Simulation summary

According to ωB97M-V/C-PCM//B3LYP-D4, the aqueous oxidation of the Si-H bond of SiH-H on an edge of a ten-atom cage cut from silicon and capped with H, as on a (100) face (a cluster model of silicon) by HO2⁻ (3 further explicit waters, etchant at 1 mol/L, multistep oxidation) (remark: this method missed its lab check) has a Gibbs energy of the reactant complex relative to the separated reactants (25 °C) of 27.0 kJ/mol, a Gibbs energy of the first transition state relative to the separated reactants (Si-O forms, 25 °C) of 33.4 kJ/mol, a Gibbs energy of the intermediate relative to the separated reactants (adduct, 25 °C) of 5.6 kJ/mol and a Gibbs energy of the product complex relative to the separated reactants (25 °C) of -413.0 kJ/mol.
According to rev-vdW-DF2//r2SCAN+rVV10, (dimethylamino)trimethylsilane adsorbed on Si(110):H with one Si–H bond per top-layer atom (1.25 nm² supercell) (remark: not checked against measurements) has a molecular adsorption energy (negative if bound) of -0.44 eV.
According to B2GP-PLYP-D3(BJ)//ωB97X-D3(BJ), gaseous SiClBrI2 (name: bromochlorodiiodosilane) (remark: not checked against measurements) has an adiabatic ionization energy (the cation is rearranged) of 9.30 eV, a vertical electron affinity of 0.37 eV, an adiabatic electron affinity of 1.53 eV and an anion vertical detachment energy of 2.67 eV.
At the optB88-vdW//r2SCAN+rVV10 level, the reaction Hf(NMe2)4 → Hf(NMe2)3* + NMe2* (Hf(NMe2)4 = tetrakis(dimethylamido)hafnium) at a full inhibitor layer of ethanol (bound by EtOH → C2H5O* + ½ H2; 5.4 per nm²), less one molecule per cell, on clean Co(0001) (1.47 nm² supercell) (remark: not checked against measurements; an unconfirmed saddle; the reference layer relaxed to a lower form) shows a transition-state energy (relative to the separated reactants) of 1.43 eV and an activation barrier (from the adsorbed state) of 2.26 eV.
According to LAK on r2SCAN geometries, a Ga atom (bonded to 4 O; 2.77 Å from the defect) at an O vacancy (charge +2; the missing O was bonded to 1 In and 2 Ga; nearest metals In at 2.2 Å, Ga at 2.7 Å, Ga at 2.8 Å, In at 3.3 Å and Ga at 3.5 Å) in amorphous phase of In-Ga-Zn-O with 1:4:1 cation stoichiometry (remark: such values missed their lab check; a learned potential made the glass) has a quadrupole coupling C_Q of ⁷¹Ga of 43.3 MHz.
At the transition-state theory on r2SCAN+rVV10 (no better than guessing on published processes) level, the initial uptake of tricarbonyl(trimethylenemethane)ruthenium after the inhibitor 1,2,4-triazole (100 Pa; a full layer wherever it stays) on bare Ru(0001) versus methylated amorphous SiO2 (a model of SiOCH), with 2.8 Si-CH3 and 1.4 OH per nm² (precursor at 10 Pa) (remark: this method missed its lab check on sticking probabilities; first steps on ideal surfaces, not a film's selectivity; one patch of a glass that a learned potential made; the slab may have a lower form; this approach missed its lab check on selectivity; uptake on Ru(0001) may be too high; uptake on SiOCH may be too low) shows a log10 of the uptake rate on Ru(0001) over that on SiOCH (150 °C) of 4.8.
According to HSE06 + Boltzmann transport with a constant mean free path, HfGa (Pbcm) (crystal structure from r²SCAN, lattice constants ordered c < b < a) (remark: not checked against measurements) has a transverse orbital magnetoresistance Δρ/ρ (averaged over three axes, with field times mean free path at 100 T nm) of 2.8 %, a transverse orbital magnetoresistance Δρ/ρ (averaged over three axes, with field times mean free path at 1000 T nm) of 73 %, a longitudinal orbital magnetoresistance Δρ/ρ (averaged over three axes, with field times mean free path at 100 T nm) of 1.4 % and a longitudinal orbital magnetoresistance Δρ/ρ (averaged over three axes, with field times mean free path at 1000 T nm) of 24 %.
At the transition-state theory on r2SCAN+rVV10 level, MoCl5 adsorbed on a full inhibitor layer of (dimethylamino)trimethylsilane (bound by SiMe3(NMe2) + H* → SiC3H9* + C2H7N; 2.5 per nm²), less one molecule per cell, on amorphous Si2N2O (1.7 NH2/nm², 3.4 OH/nm², 3.4 NH/nm²) (1.18 nm² supercell) (remark: not checked against measurements; one patch of a glass that a learned potential made; the slab has a lower form; with estimated vibrations) shows a Arrhenius activation energy of molecular desorption (400 °C) of 0.58 eV, a log10 of the prefactor of molecular desorption in s⁻¹ (400 °C) of 16.5, a log10 of the rate constant of molecular desorption in s⁻¹ (250 °C) of 10.9, a log10 of the rate constant of molecular desorption in s⁻¹ (400 °C) of 12.2 and a log10 of the rate constant of molecular desorption in s⁻¹ (550 °C) of 13.0.
At the r²SCAN level, an O atom (neighbours Zn at 2.07 Å (which has 4 O), In at 2.15 Å (5 O), In at 2.26 Å (5 O), In at 2.35 Å (6 O)) in amorphous phase of In-Ga-Zn-O with 2:1:1 cation stoichiometry (quenched sample no. 5, free of defects) (remark: not checked against measurements; a learned potential made the glass) shows an initial-state O 1s binding-energy shift (relative to its element's mean in the defect-free film) of 0.21 eV.
At the transition-state theory on optB88-vdW//r2SCAN+rVV10 level, dicarbonyl(cyclopentadienyl)(ethyl)ruthenium adsorbed on a full inhibitor layer of bis(dimethylamino)dimethylsilane (bound by SiMe2(NMe2)2 + H* → SiC4H12N* + C2H7N; 0.7 per nm²) on methylated amorphous SiO2 (a model of SiOCH), with 2.8 Si-CH3 and 1.4 OH per nm² (1.45 nm² cell) (remark: not checked against measurements; one patch of a glass that a learned potential made; the slab may have a lower form; with estimated vibrations) shows a Arrhenius activation energy of molecular desorption (250 °C) of 0.77 eV, a log10 of the rate constant of molecular desorption in s⁻¹ (150 °C) of 8.8, a log10 of the rate constant of molecular desorption in s⁻¹ (250 °C) of 10.5 and a log10 of the rate constant of molecular desorption in s⁻¹ (350 °C) of 11.7.
According to ωB97M-V without VV10//ωB97X-D3(BJ), gaseous Ru(C2H4)(CO) (name: carbonyl(ethylene)ruthenium) (remark: not checked against measurements; a ground state's spin is unsure) has a mean static electronic polarizability of 11.2 Å³.
According to harmonic transition-state theory on r2SCAN+rVV10//rev-vdW-DF2, the reaction SiBr2I* → SiBr2* + I* on Si-terminated hexagonal MoSi2(10-11) (remark: the same calculation in rev-vdW-DF2 missed its lab check on barriers; the surface itself rearranges) has a log10 of the forward rate constant in s⁻¹ (200 °C) of 11.6, a log10 of the forward rate constant in s⁻¹ (300 °C) of 11.8, a log10 of the forward rate constant in s⁻¹ (400 °C) of 12.0 and a log10 of the backward rate constant in s⁻¹ (300 °C, per site at unit coverages) of 4.0.
According to DD-PBE0 on r2SCAN geometries, interstitial Ru in OH-containing a-SiO2 at one OH group per six Si (average of the lowest-energy sites of the cells) (remark: not checked against measurements; the glass is a bond-switching model) has a transition level above valence band (+3/+2) of 1.45 eV and a transition level above valence band (0/-1) of 7.92 eV.
According to B3LYP-D4/C-PCM, the first transition state in the aqueous cleavage of the Si-Si bond of Si(OSiH3)2(SiH3)-SiH3 (a cluster model of silicon under its native oxide) by HF2⁻ (3 further explicit waters, etchant at 1 mol/L, associative path; at this point: Si-F forms) has a Si-Si distance (bond to the leaving group) of 2.344 Å, a magnitude of the imaginary frequency of 42 cm-1, a Si-F distance (forming bond) of 2.233 Å and an angle between the forming bond and the bond to the leaving group of 77 degrees.
At the RPBE//r2SCAN+rVV10 level, the etch step *MoCl3 + *Cl → MoCl4(g) (the Mo is an adatom, and takes Cl from the terrace) on Mo(110) with its terrace covered by 0.9 Cl per nm² (1.12 nm² surface cell) (remark: not checked against measurements; the open-shell product is less sure) shows a desorption energy of the gaseous product (from its lowest adsorbed form found) of 3.57 eV.
According to ωB97M(2)//PBE0-D3(BJ), the gas-phase reaction ZrCl3(NHEt) → ZrCl3 + NHEt (remark: not checked against measurements) has a bond dissociation enthalpy at 298 K of 399.6 kJ/mol.
According to r2SCAN-D4//ωB97X-D3(BJ), the gas-phase dissociative electron attachment e⁻ + VO(OiPr) → VO⁻ + OiPr (remark: not checked against measurements) has a thermochemical threshold energy at 0 K of 2.93 eV.
According to harmonic transition-state theory on optB88-vdW//rev-vdW-DF2, the elementary step CH3N(CH3)CH2CHN(CH2)CH2* + * → CH2CHN(CH2)CH2* + N(CH3)2* on Si-terminated NiSi2(111) (remark: the same calculation in rev-vdW-DF2 missed its lab check on barriers) has a log10 of the forward rate constant in s⁻¹ (200 °C) of 2.9, a log10 of the forward rate constant in s⁻¹ (300 °C) of 4.6, a log10 of the forward rate constant in s⁻¹ (400 °C) of 5.8 and a log10 of the backward rate constant in s⁻¹ (300 °C, per site at unit coverages) of -3.7.
At the r²SCAN level, the Σ13 (320)[001] symmetric tilt grain boundary in diamond-cubic C shows a shortest C-C distance of 1.47 Å.
At the B2GP-PLYP-D3(BJ)//ωB97X-D3(BJ) level, the gas-phase dissociative electron attachment e⁻ + RuHF → RuF + H⁻ (remark: not checked against measurements; a ground state's spin is unsure) shows a thermochemical threshold energy at 0 K of 2.12 eV.
According to r²SCAN, an unsupported (0001) film with a thickness of 1.88 nm, made of TaN (tantalum(III) nitride) (P-6m2) (13-layer slab, Ta-terminated on both sides) (remark: magnetic here, unlike the bulk, perhaps spuriously) has a relaxed interlayer spacing (layers 1 and 2 from the top) of 1.469 Å, a relaxed interlayer spacing (layers 2 and 3 from the top) of 1.416 Å and a relaxed interlayer spacing (layers 3 and 4 from the top) of 1.451 Å.
According to DLPNO-CCSD(T)/CBS//B3LYP-D4 plus ωB97M-V/SMD solvation, the breaking of the Si-C bond by H2O attack on Si(CH3)2(OH)-CH3 (a molecular model of low-k organosilicate) in aqueous media (3 further explicit waters, in pure water, dissociative path) (remark: this method missed its lab check; no saddle was found, so a constrained structure stands in for it) has a Gibbs energy of the second transition state relative to the separated reactants (Si-O forms and 3 H transfers, 25 °C) of 119.9 kJ/mol.
At the PBEsol ΔSCF on r2SCAN+rVV10 geometries level, a surface W atom (bonded to 10 W, and to N and C of the adsorbate; 0.1 Å above the adsorbate-free surface's top heavy atom) beside reacted Zr(NMe2)4 (split into C8H23N4Zr (on W) and H (on W)) on clean W(110) (adsorbate coverage of 0.88 per nm²) (remark: its lab check passed, but had no case like this; other products may be lower) shows a core-level W 4f7/2 binding energy (from the Fermi level, calibrated to one measured line) of 31.42 eV and a core-level W 4f7/2 binding-energy shift (relative to the substrate's own line) of 0.03 eV.
At the r2SCAN-D4//ωB97X-D3(BJ) level, the MoF5⁺ + SH + 2e⁻ channel in electron ionization of gas-phase MoF5(SH) (remark: not checked against measurements) shows a thermochemical threshold energy at 0 K of 11.34 eV.
According to PBE0-D3(BJ)//ωB97X-D3(BJ), the gas-phase dissociative electron attachment e⁻ + Nb(OEt) → Nb⁻ + OEt (remark: not checked against measurements; an atom's spin-orbit lowering may be too small; a structure keeps a stray imaginary mode) has a thermochemical threshold energy at 0 K of 3.52 eV.
According to r2SCAN+rVV10 on rev-vdW-DF2 geometries, an ordered monolayer of C6H6O (R-OH → RO* + ½ H2, R = phenyl) on clean Cu(111) (3.64 molecules per square nanometre, with 1 in the computational cell) (remark: this kind of calculation missed its lab check; such changes were mostly too negative) has a change in work function on coating of -0.57 eV.
At the rev-vdW-DF2//PBE0-D3(BJ) level, the gas-phase reaction Al(EtCp)Cl2 → AlCl2 + EtCp (remark: not checked against measurements) shows a reaction enthalpy at 298 K of 302.0 kJ/mol.
At the HSE level, an O vacancy (charge +1; the missing O was bonded to 1 Ga and 2 Zn; nearest metals Ga at 1.8 Å, Zn at 1.9 Å, Zn at 2.2 Å, Zn at 3.2 Å and Zn at 3.5 Å) in amorphous InGaZnO4 of low density (5.53 g/cm³) (remark: not checked against measurements; a learned potential made the glass) shows an energy relative to the mean of the two neighbouring charge states (positive if this form is never stable) of 0.77 eV.
At the PBE0-D3(BJ)//ωB97X-D3(BJ) level, gaseous ScH2(NH2) (name: amidodihydridoscandium) (remark: not checked against measurements) shows a vertical ionization energy of 9.28 eV, an adiabatic ionization energy (the cation is rearranged) of 6.80 eV, a vertical electron affinity of 0.35 eV, an adiabatic electron affinity of 0.57 eV and an anion vertical detachment energy of 0.73 eV.
At the CCSD(T)//PBE0-D3(BJ) level, the gas-phase reaction CH3CHCHCCH → CH3CHCCCH + H (remark: not checked against measurements) shows a reaction enthalpy at 298 K of 429.2 kJ/mol.
According to ωB97X-D3(BJ), gaseous GaMe2(nBu) (name: butyldimethylgallium) has a Ga-C distance (center to ligand) of 1.979 Å, a smallest C-Ga-C angle of 119 degrees and a largest C-Ga-C angle of 122 degrees.
According to r2SCAN+rVV10, wurtzite AlN with Gd on 8.33% of the cation sites ((0001) film at +3% biaxial strain, one quasi-random Al44Gd4N48 cell, uniform polarization reversal through the layered hexagonal structure) has a spontaneous polarization (half the charge switched along c) of 112.7 μC/cm², a mean travel of the anions relative to the cations of 1.047 Å and an effective charge of an anion over its travel of -3.05 e.